DFT (r2SCAN) run on gallium tin fluoride Ga₂SnF₈ (space group P-3m1) finished: average Ga Bader charge = 2.19 e, average Sn Bader charge = 1.75 e, average F Bader charge = -0.77 e
r2SCAN+rVV10 run on zirconium telluride Zr₅Te₆ (space group P-3m1) finished: shear modulus = 47.0 GPa, tensile modulus = 117 GPa, Poisson coefficient = 0.25, mass density = 7.14 g/cc, bulk modulus of elasticity = 78.0 GPa, elastic anisotropy index Aᵁ = 0.60
DFT (r2SCAN) run on calcium silver nitride Ca₂AgN (space group Cmcm) finished: shear modulus = 33.1 GPa, tensile modulus = 82.7 GPa, Poisson coefficient = 0.25, mass density = 4.16 g/cc, bulk modulus of elasticity = 54.5 GPa, elastic anisotropy index Aᵁ = 0.13
DFT (r2SCAN) run on vanadium iridium silicide VIrSi (space group Pnma) finished: plasma frequency = 0.52 eV, root mean square (RMS) electron velocity on the Fermi surface = 1.67 ×10⁵ m/s, ρ0 × λ = 333 ×10⁻¹⁶ Ω m², minimum plasma frequency = 0.51 eV, ħω_p (max) = 0.54 eV, ρλ along the most favorable axis = 319 ×10⁻¹⁶ Ω m²
hybrid DFT (HSE06) run on RuP3 (space group P-1) finished: calculated minimum direct band gap = 2.09 eV, calculated Eg (with SOC) = 1.92 eV
DFT (r2SCAN) run on intermetallic Ni₄Zn₈In (space group I4/mmm) finished: density of states at the Fermi energy = 0.42 per eV per atom
DFT (r2SCAN) run on Ta6WAl (space group Pm-3) finished: shortest Ta–Ta distance = 2.56 Å, shortest Ta–W bond length = 2.90 Å, shortest Ta–Al bond length = 2.91 Å
DFT (r2SCAN) run on manganese cobalt boride MnCoB₂ (space group P2₁/m) finished: shear modulus = 156 GPa, tensile modulus = 390 GPa, Poisson coefficient = 0.25, mass density = 7.01 g/cc, bulk modulus of elasticity = 258 GPa, elastic anisotropy index Aᵁ = 0.38